At the r2SCAN level, O segregated at the Σ5 (210)[001] symmetric tilt grain boundary in bcc Mo (preferred segregation site, areal solute density 1/0.89 nm⁻²) shows a shortest O–Mo interatomic distance involving the solute of 2.02 Å, an O solute charge from Bader analysis of -1.25 e and a Voronoi atomic volume of segregated O of 11.7 Å^3.

According to r2SCAN, O-segregated Mo(110)/Ru(0001) coincidence interface (energetically most stable site, one solute per 1.05 nm², matched 15:16 in surface cells, 24.7° rotated, Ru at 3% and 0.9% strain) (remark: an idealized interface, with no sites tried inside the Ru) has a shortest O–Mo interatomic distance involving the solute of 1.97 Å, an O solute charge from Bader analysis of -1.24 e and a Voronoi atomic volume of segregated O of 10.4 Å^3.